reaction Rh(cod)(Cp)* → Rh(Cp)* + cod* on Rh(111) precovered with 10.2 H per nm², 1.57 nm² cell, cod: 1,5-cyclooctadiene | harmonic transition-state theory on r2SCAN+rVV10//rev-vdW-DF2 (remark: the same calculation in rev-vdW-DF2 missed its lab check on clean surfaces' barriers; any barrier to entering the layer is left out; DFT didn't follow the whole path; the slab's lower magnetic state isn't used; may be too fast, as any rise to the separated fragments isn't counted) | log10 of the reaction probability per collision from the gas (300 °C, if the layer doesn't block it) -2.9
GaAlSb2 (space group P-4m2), substitutional calcium on the aluminum site, an ordered alloy | r2SCAN+rVV10 with HSE06 band edges (remark: this method missed its lab check) | highest stable charge 0.00 e | lowest stable charge -1 e